transition-state theory on r2SCAN+rVV10 run on porous organosilicate glass (SiCOH) with two methyl groups to three Si (modelled as Si27C18O45H54), reaction Si-O + H2O → Si-OH + H-O of one molecule with one Si-O bond, at one 1.63 Å bond picked as typical, with the attacked Si bonded to 3 O and 1 C, and the leaving O to 2 Si at an angle of 134° to the bond (remark: not checked against measurements; the glass is a bond-switching model; no tunnelling or back reaction) finished: log10 of the pre-exponential factor in s⁻¹ at 25 °C, including the zero-point contribution = 12.5, log10(k/s⁻¹) at 400 °C, with the molecule already next to the bond = -0.8, lg r at 400 °C (reaction frequency r per bond in s⁻¹, gas uptake equilibrated at 1 bar) = -4.6, log10 of the pre-exponential factor in s⁻¹ at 400 °C, including the zero-point contribution = 11.7, log10(k/s⁻¹) at 900 °C, with the molecule already next to the bond = 4.3, lg r at 900 °C (reaction frequency r per bond in s⁻¹, gas uptake equilibrated at 1 bar) = -0.3
transition-state theory on r2SCAN+rVV10 run on hydrogenated amorphous silicon carbonitride (SiCN:H) with 39% H (modelled as Si36N22C28H54), reaction Si-N + NH3 → Si-NH2 + H-N of one molecule with one Si-N bond, at one 1.77 Å bond picked for a low transition state, with the attacked Si bonded to 3 N and 1 C, and the leaving N to 3 Si at angles of 118° and 122° to the bond (remark: not checked against measurements; the glass is a bond-switching model; rough, as the saddle's unstable mode wasn't resolved; no tunnelling or back reaction) finished: log10 of the pre-exponential factor in s⁻¹ at 25 °C, including the zero-point contribution = 8.7, log10(k/s⁻¹) at 400 °C, with the molecule already next to the bond = -0.1, lg r at 400 °C (reaction frequency r per bond in s⁻¹, gas uptake equilibrated at 1 bar) = -2.4, log10 of the pre-exponential factor in s⁻¹ at 400 °C, including the zero-point contribution = 8.9, log10(k/s⁻¹) at 900 °C, with the molecule already next to the bond = 3.7, lg r at 900 °C (reaction frequency r per bond in s⁻¹, gas uptake equilibrated at 1 bar) = 0.6
transition-state theory on r2SCAN+rVV10 run on amorphous Si40C44H60 (SiC:H, [H] = 42 at.%), reaction Si-C + HF → Si-F + H-C of one molecule with one Si-C bond, for one 1.9 Å bond chosen for a low-energy transition state, attacked Si bonded to 4 C, leaving C bonded to 4 Si at 84°, 104° and 136° to that bond (remark: not checked against measurements; the glass is a bond-switching model; no tunnelling or back reaction) finished: log10 of the pre-exponential factor in s⁻¹ at 25 °C, including the zero-point contribution = 12.9, log10(k/s⁻¹) at 400 °C, with the molecule already next to the bond = 4.4, lg r at 400 °C (reaction frequency r per bond in s⁻¹, gas uptake equilibrated at 1 bar) = 1.5, log10 of the pre-exponential factor in s⁻¹ at 400 °C, including the zero-point contribution = 12.2, log10(k/s⁻¹) at 900 °C, with the molecule already next to the bond = 7.5, lg r at 900 °C (reaction frequency r per bond in s⁻¹, gas uptake equilibrated at 1 bar) = 3.3
transition-state theory on r2SCAN+rVV10 run on non-crystalline SiO2 of normal mass density from a bond-switching simulation, reaction Si-O + NH3 → Si-NH2 + H-O of one molecule with one Si-O bond, one representative site, d(Si–O) = 1.61 Å, ∠Si–O–Si = 146°, attacked Si bound to 4 O, leaving O to 2 Si (remark: not checked against measurements; the glass is a bond-switching model; other bonds change too; includes the molecule's move from another atom, where it may react more easily; no tunnelling or back reaction) finished: log10 of the pre-exponential factor in s⁻¹ at 25 °C, including the zero-point contribution = 15.2, log10(k/s⁻¹) at 400 °C, with the molecule already next to the bond = -0.6, log10 of the pre-exponential factor in s⁻¹ at 400 °C, including the zero-point contribution = 13.9, log10(k/s⁻¹) at 900 °C, with the molecule already next to the bond = 5.2, log10 of the pre-exponential factor in s⁻¹ at 900 °C, including the zero-point contribution = 13.5
transition-state theory on r2SCAN+rVV10 run on non-crystalline SiOCN with 11 atom % H (represented by Si40O40N18C10H14), reaction Si-C + H2 → Si-H + H-C of one molecule with one Si-C bond, at one 1.83 Å bond picked as typical, with the attacked Si bonded to 1 O, 1 N and 2 C, and the leaving C to 4 Si at angles of 105°, 107° and 117° to the bond (remark: not checked against measurements; the glass is a bond-switching model; other bonds change too; no tunnelling or back reaction) finished: log10 of the pre-exponential factor in s⁻¹ at 900 °C, including the zero-point contribution = 9.1